First-principles data

crystal	symmetry	system	method	remark	result
Rh2CuAl3	P4/mmm	-	r2SCAN	-	elastic stiffness constant C33 258.5 GPa; elastic stiffness constant C44 119.0 GPa; isotropic Poisson ratio (VRH) 0.274; longitudinal wave speed cL in a polycrystal 6.523 km/s; aggregate shear-wave velocity VS 3.637 km/s; θD from the mean sound velocity 511.2 K
SrZnBiF	P4/nmm	-	N12	-	volume per atom 22 Å^3/atom
ordered In0.25Al0.5Ga0.25Sb0.75As0.25	Pm	-	r2SCAN	-	a 7.128 Å; lattice parameter b 4.336 Å; c 7.514 Å; mass per unit volume 4.853 g/cm^3; nearest-neighbor distance averaged over all atoms 2.604 Å; β angle of the conventional unit cell 90.13 degrees
Ag1 Pt5	P4/mmm	-	PBEsol	-	volume per atom 15 Å^3/atom
La1 O6 Ru1 Sr2	P4/mmm	-	PBEsol	-	maximum site-projected spin moment 1.899 μB
Ag3 P11	Cm	biaxially strained by +2% in the (100) plane	PBEsol	-	median optical transition energy 3.529 eV; total energy per atom referenced to zero strain 5.771 meV/atom; half-trace of the in-plane stress tensor (compression negative) 2.333 GPa
Ba2 Hf1 S4	Pbam	-	r2SCAN	-	compression modulus 51 GPa
Mn4GeC2As	P-6m2	-	HSE06	doubtful	enthalpy of formation 0.2 eV per atom